Calculated properties

compound; symmetry; case; method; remark; result
the gas-phase insertion Pt(MeCp)(CH3)3 + GeH2 → Pt(GeH2CH3)(MeCp)(CH3)2; -; -; ωB97X-D3(BJ); -; "reaction entropy at 298 K and 1 bar -169.2 J/(mol K); zero-point contribution to the reaction enthalpy 15.2 kJ/mol"
gaseous Pd(PF3); -; name: (trifluorophosphine)palladium; binary-encounter-Bethe (BEB) theory on G0W0 levels//ωB97X-D3(BJ); not checked against measurements; "total electron-impact ionization cross section at 10 eV 0.286 Å²; total electron-impact ionization cross section at 12 eV 1.17 Å²; total electron-impact ionization cross section at 15 eV 2.45 Å²; total electron-impact ionization cross section at 20 eV 4.70 Å²; total electron-impact ionization cross section at 30 eV 8.36 Å²; total electron-impact ionization cross section at 50 eV 11.7 Å²"
amorphous Ni50Zr50 with one Zr atom replaced by Mg; -; averaged over the different sites; RPBE on r2SCAN geometries; "not checked against measurements; a learned potential made the glass; only 2 sites gave a value"; substitution energy (against bulk Mg and bulk Zr) 0.31 eV
interstitial C at the Σ5 (310)[001] symmetric tilt grain boundary in L12 Al3Sc; -; 1 solute atom per 1.06 nm²; r²SCAN; not checked against measurements; "Rice-Wang change in the work of separation per solute atom (negative if embrittling) (solute left where the cleavage finds it) -0.01 eV; change in the work of separation per area (solute left where the cleavage finds it) 0.00 J/m²; free-surface segregation energy from an interstitial site in bulk Al3Sc (negative if bound) (solute left where the cleavage finds it) -0.88 eV"
h-BN; P6_3/mmc, no. 194; complex formed by silicon at the boron position and a missing nitrogen atom, at the measured lattice, charge +1, spin 1/2, about C2 symmetry, nucleus: B with 3 N at 1.43 to 1.44 Å, 2.45 Å from the atom with the most spin, mean of 2 alike; HSE06; -; "quadrupole coupling eQVzz/h of ¹¹B 3.72 MHz; field-gradient asymmetry η 0.18; net spin on the atom (in its Voronoi cell) 0.012 electrons; net s spin on the atom (in its PAW sphere) 0.003 electrons; net p spin on the atom (in its PAW sphere) 0.009 electrons"
C dangling bond (backed by three Si, a C adatom over a second-layer C) with added Cl near the interface of SiO2 on the polar faces of 4H-SiC; -; 0.4 Å inside the amorphous SiO2 layer from interface 1, which it forms with the Si face ((0001)) of 4H-SiC; HISS; "one site in one model; a metastable level in HSE06; a lower structure may be missing; the passivant also bonds to other atoms; the defect moves or rebonds away from this site; a nearby site is lower; a lower state of another sort isn't counted; the same calculation in HSE06 missed its lab check"; transition level above valence band of 4H-SiC (+2/+1) 2.19 eV
amorphous In-Ga-Zn oxide (In:Ga:Zn = 1:1:4); -; "Zn atom (neighbours O at 1.90, 1.94 and 1.99 Å; H at 1.75 Å; nearest metal Zn at 2.83 Å; 1.75 Å from the defect) at an O vacancy holding one H (charge 0; as H on metal; the missing O was bonded to 1 In and 2 Zn; nearest metals Zn at 1.8 Å, Zn at 1.9 Å, In at 2.5 Å, Zn at 2.8 Å and In at 3.0 Å)"; r²SCAN; "a learned potential made the glass; this form is never the stable one in HSE06"; "net s spin on the atom (in its PAW sphere) 0.002 electrons; net p spin on the atom (in its PAW sphere) 0.004 electrons; net d spin on the atom (in its PAW sphere) 0.006 electrons"
one Cl atom replacing one O atom in a-InGaZnO4 at a reduced density of 5.24 g/cm³; -; at the oxygen site bound to gallium at 1.81 and 1.86 Å and to zinc at 2.00 Å before defect formation; HSE06; "a learned potential made the glass; not checked against measurements; one site in one model; a lower form exists"; Fermi level, counted upwards from the conduction band minimum, at which the ion takes two electrons and parts into a neutral O vacancy and a distant ion (charge +1) 0.42 eV
bare RuAl(110); -; ordered monolayer of the sulfonic acid C6H6O3S (R-SO3H → RSO3* + ½ H2, R = phenyl), 3.99 molecules per nm², 2 per cell; r2SCAN+rVV10 on rev-vdW-DF2 geometries; "not checked against measurements; r2SCAN+rVV10's magnetism here may be an artefact"; "reaction energy per molecule (from the uncoated surface and the gas, negative if favourable) -2.14 eV; work function of the uncoated surface 4.81 eV"
bare anatase TiO2(001); -; recoil ejection of O from the surface, 1.28 nm² slab at 0 K, O launched at 10.17 eV along the outward normal from 0.01 Å below the top atom, 2 bonds to substrate Ti, single run; r2SCAN molecular dynamics; -; "kinetic energy of the O along the normal (at 4.93 fs) 9.25 eV; kinetic energy of the O along the normal (at 10.32 fs) 6.88 eV; kinetic energy of the O along the normal (at 15.59 fs) 4.66 eV; kinetic energy of the O along the normal (at 23.34 fs) 2.99 eV; kinetic energy of the O along the normal (at 32.7 fs) 1.97 eV; kinetic energy of the O along the normal (at 43.88 fs) 1.30 eV"
pristine In0.5Ga0.5As(110); -; etch step CHF3(g) → CHF2 (on 1 As) + F (on 1 Ga) (CHF3 breaking its C-F bond), computational cell spanning 1.46 nm² in the surface plane; transition-state theory on r2SCAN+rVV10; "not checked against measurements; the alloy is an ordered stand-in"; "log10 of the rate of crossing the barrier in s⁻¹ (from the gas at 1 Torr, per free site, 25 °C) -12.6; log10 of the rate of crossing the barrier in s⁻¹ (from the gas at 1 Torr, per free site, 250 °C) -6.5; log10 of the rate of crossing the barrier in s⁻¹ (from the gas at 1 Torr, per free site, 600 °C) -3.0; log10 of the rate constant of crossing the barrier in s⁻¹ (from the adsorbed state, 25 °C) -6.8; log10 of the rate constant of crossing the barrier in s⁻¹ (from the adsorbed state, 250 °C) 1.1; log10 of the rate constant of crossing the barrier in s⁻¹ (from the adsorbed state, 600 °C) 5.4"
amorphous In-Zn mixed oxide with a molar In-to-Zn ratio of 1:2; -; "O atom (bonded to 4 In; 2.74 Å from the defect) at interstitial H (charge +1; as a hydroxyl; nearest metals In at 2.5 Å, In at 2.5 Å, In at 2.6 Å, In at 2.7 Å and In at 3.5 Å)"; HSE06 on r2SCAN geometries; "such values missed their lab check; a learned potential made the glass; includes a lasting rearrangement of the glass"; quadrupole coupling C_Q of ¹⁷O -1.97 MHz